## BrCl₃GeNa₂ in No. 38
LDA results
remark: doubtful: the cell and its end members may not have kept one structure
energy of mixing from Na2GeBr4 and Na2GeCl4 in the Cmmm structure: -10.73 meV/atom

## Na2GeBr3Cl in Amm2
HSE06 results
remark: doubtful: the cell and its end members may not have kept one structure
energy of mixing from Na2GeBr4 and Na2GeCl4 in the Cmmm structure: 6.335 meV/atom

## Na2GeBr2Cl2 in Cmmm
HISS results
remark: doubtful: the cell and its end members may not have kept one structure
energy of mixing from Na2GeBr4 and Na2GeCl4 in the Cmmm structure: -8.714 meV/atom